m-hafnium oxide, Ag substitutional on Hf, N↑ − N↓ equivalent to 1 μB at q = 0 and 0 μB at q = -1 | DD-r2SCAN (remark: one charge is never the lowest (negative U)) | mass-weighted displacement ΔQ between the charge states (0/-1) 3.52 amu^½ Å | largest displacement of an atom between the charge states (0/-1) 0.18 Å
4H-silicon carbide, Cd substitutional on Si, h configuration on the Si sublattice, M(q = 0) = 2 μ_B, M(q = -1) = 1 μ_B | HSE | mass-weighted displacement ΔQ between the charge states (0/-1) 0.87 amu^½ Å | largest displacement of an atom between the charge states (0/-1) 0.05 Å
silicon, As interstitial defect, N↑ − N↓ equivalent to 1 μB at q = 0 and 0 μB at q = -1 | DD-r2SCAN | mass-weighted displacement ΔQ between the charge states (0/-1) 5.54 amu^½ Å | largest displacement of an atom between the charge states (0/-1) 0.61 Å
β-silicon nitride, As substitutional on N, N site, CN = 3 (Si), d$_{avg}$ = 1.74 Å, M = 1 μB (q = -1), 0 μB (q = -2), metastable at q = -2 | HISS (remark: one charge is never the lowest (negative U)) | mass-weighted displacement ΔQ between the charge states (-1/-2) 2.43 amu^½ Å | largest displacement of an atom between the charge states (-1/-2) 0.23 Å
gallium nitride, Pt substitutional on Ga, N↑ − N↓ equivalent to 2 μB at q = -1 and 1 μB at q = -2 | r²SCAN (remark: one charge would lose its carrier to a band) | mass-weighted displacement ΔQ between the charge states (-1/-2) 5.20 amu^½ Å | largest displacement of an atom between the charge states (-1/-2) 0.35 Å
monoclinic IGZO (#10), F interstitial defect, ordered cations, spin moment of 2 μB in the +1 charge state and 1 μB in the 0 charge state, with the 0 state in a metastable geometry | DD-r2SCAN (remark: the same atoms are lower as another defect) | mass-weighted displacement ΔQ between the charge states (+1/0) 4.73 amu^½ Å | largest displacement of an atom between the charge states (+1/0) 0.47 Å
alpha-quartz SiO2 (P3221), interstitial Ag, net spin 1 μB at charge 0 and 0 μB at charge -1, in a metastable form at charge -1 | DD-r2SCAN (remark: one charge is never the lowest (negative U)) | mass-weighted displacement ΔQ between the charge states (0/-1) 2.95 amu^½ Å | largest displacement of an atom between the charge states (0/-1) 0.27 Å